DFT results

SnGe3S2Se6 [Pm] by r2SCAN+D3(BJ) -> mixing energy relative to Sn2SSe3 and Ge2SSe3 in the Pmn21 structure 21.01 meV/atom